Simulation summary

When ordered HfSe0.75S1.25 [Cm] is calculated with HSE06@PBE, the theoretical E_g (direct) is 1.516 eV.
When SnSi2Ge3 [I-4m2] is calculated with HSE06@PBE, the theoretical E_g (direct) is 0.809 eV.
We ran PBEsol on InGaP2 [P3m1] and found that its theoretical E_g (direct) is 0.455 eV. As measured, Ga0.5In0.5P (alloy, F-43m) has a band gap of 1.9 eV (298 K, direct, random alloy (disordered Ga/In)).
We ran r2SCAN+D3(BJ) on a two-dimensional crystal of AlCl3 [C2/m] (2 layers) and found that its theoretical E_g (direct) is 6.126 eV.